vdW-DF2 predicts that C₂₂H₁₂Te₄ [P1̄] (remark: doubtful: it relaxed to a cell whose proportions differ from the given one's by over 8%) has a theoretical electronic band gap of 0.85 eV.
B1WC predicts that Mg₃ZnSTeSe₂ [Amm2] has a theoretical minimum direct band gap of 1.803 eV.
HSE gives wolframite-type manganese molybdate (-1.5% biaxial strain parallel to (001)) a theoretical electronic band gap of 1.50 eV.
optPBE-vdW gives Hf₂Rh₂GaAl [P6̄m2] an average DOS within approximately ±0.2 eV of the Fermi level of 0.714 states/eV per atom.
MACE-MPA-0 (machine-learned potential) gives Ti₄N₅ [C2/m] a volume of 10.5 A^3/atom.
HSE predicts that lead(II) telluride [P6₃/mmc] (uniaxial [0001] strain of +1%) has a theoretical minimum direct band gap of 0.565 eV, a median of the energy distribution of optical transitions of 2.967 eV, an elastic strain energy of 0.556 meV atom⁻¹ and a σ (uniaxial, tension positive) of 0.514 GPa. In experiments on unstrained PbTe (rocksalt, Fm-3m), the smallest direct gap is 0.32 eV (300 K, direct).
GGA-PBEsol gives CuMn₂NbO₆ [R3] (remark: doubtful: two programs disagree under PBEsol) a directional harmonic mean hole mass ⟨1/mh*⟩⁻¹ of 1.984 m_0.
r²SCAN gives Au₃B₂ [Imma] (cell parameters taken from Ir₃B₂) an average nearest-neighbor distance of 2.147 angstrom and an avg. 1NN shell distance (Au site) of 2.193 angstrom.
vdW-DF2 predicts that Al₄Zr₂C₅ [R3̄m] (-0.75% biaxial strain parallel to (101̄0)) has a theoretical electronic band gap of 0.00 eV.
GGA-PBEsol gives B8 barium monoxide (at a pressure of 8 GPa) a theoretical minimum direct band gap of 2.283 eV. In experiments on BaO (NaCl type, Fm-3m) at ambient pressure, the smallest direct gap is 3.98 eV (single crystal, 2 K, direct gap at X point).
r²SCAN predicts that TiVPd₁₀ [C2/m] has a ρ_calc of 10.86 g/cm^3, an average nearest-neighbor distance of 2.709 angstrom, an a-axis lattice constant of 7.796 angstrom, a lattice parameter b of 7.853 angstrom, a length of lattice vector c of 6.126 angstrom and a conventional unit cell angle β of 108.6 °.
HISS gives Ga₂Al₂As₃Sb [P3m1] a theoretical minimum direct band gap of 0.977 eV, a directional harmonic mean hole mass ⟨1/mh*⟩⁻¹ of 0.208 m_0, a GH of 45.64 GPa, a modulus of elasticity (Hill average) of 113.5 GPa, an elastic constant C11 of 140.4 GPa and an elastic constant C12 of 46.62 GPa.
HSE06+D3(BJ) predicts that TiSnPtSe6 [P3m1] (+2% uniaxial strain along [1-100]) (remark: doubtful) has a theoretical minimum direct band gap of 0.489 eV.
HSE predicts that Pb₂MgSbAs [Cmc2₁] has a theoretical minimum direct band gap of 0.581 eV.
r²SCAN gives Sc₃Mn₂Ag [P4/mmm] (remark: doubtful: it relaxed to a cell whose proportions differ from the given one's by over 8%) a vt (polycrystal) of 2.482 km/s and an elastic-constant Debye temperature TD of 306.6 K.
GGA-PBEsol predicts that manganese aluminum [P4/mmm] has a volume of 12.7 A^3/atom.
RS-DDH+SOC predicts that C₁₀H₁₀Br₄N₂Pt [C2/m] (shear strain of +4.5% between the [001] and [010] directions) has a theoretical minimum direct band gap of 2.376 eV.
PET-OMat-S (machine-learned potential) predicts that Nb₂Pt₇ [C2/m] has a lowest Γ-point phonon frequency excluding acoustic modes (imaginary reported as negative) of -87.27 cm^-1.
DFT-LDA gives IrCu [Pm3̄m] an average DOS within approximately ±0.2 eV of the Fermi level of 1.643 states/eV per atom, a ⟨vF⟩ of 3.302 10⁵ m/s and a maximum site-projected spin moment of 0.000 Bohr magnetons.
r²SCAN gives Ta₃WB₃ [R3m] (at a pressure of 3 GPa) a volume of 12.7 A^3/atom.
PET-OMat-S (machine-learned potential) predicts that Ti₃HfCN₃ [P4/mmm] has an elastic constant C44 of 142.2 GPa, a Poisson's ratio (Hill) of 0.235, a longitudinal wave velocity of the polycrystalline aggregate of 7.899 km/s, a vt (polycrystal) of 4.651 km/s and an elastic-constant Debye temperature TD of 703.2 K.
r²SCAN gives Ag₇Cu [C2/m] a closest interatomic contact involving silver of 2.713 angstrom.
r²SCAN gives KNaZn₃O₄ [Cm] an a-axis lattice constant of 11.83 angstrom, a lattice parameter b of 3.370 angstrom, a length of lattice vector c of 8.359 angstrom, a ρ_calc of 4.429 g/cm^3, an average nearest-neighbor distance of 2.052 angstrom and a conventional unit cell angle β of 133.5 °.
r2SCAN+rVV10 predicts that CrPt₃S₈ [C2/m] has a magnetization M of 0.22 μ_B/atom.